Calculated properties

Within r²SCAN+U, Mn3ClF5 (Cmmm) is found to have an effective mass of electrons of 0.51 m0.

Sm3Pm5N8 (R-3m) was studied in DFT-r2SCAN, where its effective mass of electrons equals 0.13 m0.